vdW-DF-cx run on Cu2CdS4 [I4_1/a] finished: formation energy = -0.22 eV/atom
HSE06+D3 run on CIN [R3m], at p = 1 GPa finished: mean electron effective mass = 0.82 m_e
rSCAN run on Y4ScP5 [I4/m] finished: density of states within about 0.2 eV of the Fermi level = 0.082 states/eV per atom
HSE06 run on Cs2NiCl5 [P4/mmm] finished: formation energy = -1.50 eV/atom
revTPSS run on Na3TeF [Pm-3m] finished: hole mass (harmonic mean over directions) = 0.803 m_e
LDA run on Hf2C [P-3m1] finished: density of states within about 0.2 eV of the Fermi level = 0.682 states/eV per atom, mean Fermi velocity = 3.292 10⁵ m/s
HSE06 run on Na2ZnSnSe4 [I-42m] finished: formation energy = -0.84 eV/atom
HSE06 run on La2Au2Cu [C2/m] finished: density of states within about 0.2 eV of the Fermi level = 0.603 states/eV per atom
PBEsol run on GeSi10C5 [P3m1] finished: density of states within about 0.4 eV of the Fermi level = 0.251 states/eV per atom
PBEsol run on B2 MoW (remark: without LO-TO splitting) finished: highest zone-center phonon frequency = 188 cm-1
r²SCAN run on La2CdPtO6 [R-3], -1.2% uniaxial strain along [1-100] finished: energy relative to the unstrained cell = 0.740 meV/atom, uniaxial stress, positive in tension = -1.312 GPa
rVV10 run on 1T-Sc2CCl2 [P-3m1] finished: formation energy = -1.73 eV/atom